WC run on In4Al2P5As (space group Cm, #8), V_In^{0} defect (site 2 of 4), 48-atom simulation cell (remark: doubtful: the moment doesn't fit the electron count, so bands are partly filled on this k-mesh) finished: total spin moment m_s of the cell = 2.833 μ_B, max. atomic spin moment m_s = 0.550 μ_B
HSE06 hybrid DFT run on Cs2TeI4 (space group I4/mmm, #139), (101) facet, 6.4 Å thick finished: surface formation energy = 0.0 J/m2
TASK run on rhombohedral BiAlO3 (space group R3c, #161), Ti_Bi defect, site fraction 1/8 finished: computed widest DOS gap near the Fermi level E_F = 2.466 eV, computed energy gap between occupied and unoccupied states = 0.927 eV
HISS run on Cs2TlVSe4 (space group I-42m), Pb substituting for Tl, 1 in 4 finished: computed energy gap between occupied and unoccupied states = 1.758 eV, total spin moment m_s of the cell = 1 μ_B, max. atomic spin moment m_s = 1.041 μ_B
DFT (PBEsol) run on Pt7PdGe3Si5 (space group Pm), neutral Ge vacancy (next to 2 Ge, 2 Pd and 4 Pt), 32-atom cell, from the pure elements finished: energy of formation = 0.9 eV
r2SCAN+D3(BJ) run on CuS2 (space group R-3m), neutral Cu vacancy, 24-atom cell, Cu-rich finished: energy of formation = 0.8 eV
DFT (PBEsol) run on LaScZn2 (space group P4/mmm, #123), (110) facet, 7.3 Å thick finished: surface formation energy = 1.1 J/m2
HSE12s run on LaYAsSb (space group R3m, #160), (11-20) facet, 8.6 Å thick (remark: doubtful: it includes the strain energy of another functional's geometry) finished: surface formation energy = 1.1 J/m2